Computed values

According to r2SCAN meta-GGA, a neutral Mo-on-Hf antisite defect (8-fold site) in Hf<sub>4</sub>MoPd<sub>3</sub> (P4/mmm) (supercell size: 32 atoms, reference: pure elements) has a defect formation energy of 1.66 eV.

According to r2SCAN meta-GGA, the (11-20) surface plane of V<sub>2</sub>Mn<sub>3</sub>CoSi<sub>2</sub> (R3m) (slab thickness = 3.9 Å) (remark: doubtful) has a density of states within about 0.2 eV of the Fermi level of 0.579 states/eV per atom, a spin polarisation near the Fermi level of -13.80 % and a largest spin moment on one atom of 3.147 μB.

At the AM05 level, the (110) surface plane of Ba<sub>2</sub>ZnIn (Fm-3m) (slab thickness = 5.8 Å) shows a density of states within about 0.2 eV of the Fermi level of 1.081 states/eV per atom.

At the r2SCAN meta-GGA level, a neutral Hg interstitial in CdHg4Zn3Te8 (Cmm2) (32-atom cell, from the pure elements) (remark: doubtful) shows a defect formation energy of 1.53 eV.

At the GGA-PBEsol level, the (11-20) surface of PrAlH6 (R-3m) (12.6 Å film) shows a distance between the film's outermost nuclei of 11.76 Å and a shortest distance between two atoms of 1.706 Å.

At the BLYP level, La3YBi2Sb2 (Cmmm) shows a density of states within about 0.4 eV of the Fermi level of 0.169 states/eV per atom.

According to r2SCAN meta-GGA, YPd2Sn (Fm-3m) has an energy of formation of -0.90 eV/atom.

According to r2SCAN+D3(BJ)-ATM, a substitutional Te impurity at the Br site (site 1 of 3) in NaGaBr<sub>4</sub> (Pnma) (substituted fraction x = 1/16) has a net spin moment of the cell of 1 μB and a largest spin moment on one atom of 0.454 μB.